W (110), bare, reaction Hf(MeCp)2Me2 → C14H19Hf* + H* (by C-H scission; Hf(MeCp)2Me2 = dimethylbis(methylcyclopentadienyl)hafnium) at a full inhibitor layer of acetic acid (bound by AcOH → C2H3O2* + ½ H2; 7.4 per nm²), 1.48 nm² periodic slab model by rev-vdW-DF2//r2SCAN+rVV10 (remark: not checked against measurements; from a constrained structure, not a true saddle; its electronic state is in doubt; the inhibitors move aside, over an unknown barrier) → activation barrier from the adsorbed state 5.09 eV
pristine cubic TaN(100), distorted, reaction [C4H9O3P]H* + MoCl5 → [C4H9O3P]MoCl4* + HCl at a full inhibitor layer of butylphosphonic acid (bound by BuPO3H2 → PC4H10O3* + ½ H2; 5.2 per nm²), 1.54 nm² periodic slab model by optB88-vdW//r2SCAN+rVV10 (remark: not checked against measurements; its electronic state is in doubt; the adsorbed precursor is ionized, so this holds only at about one per cell; the ideal slab's distortion is peculiar to this cell) → activation barrier from the adsorbed state 2.93 eV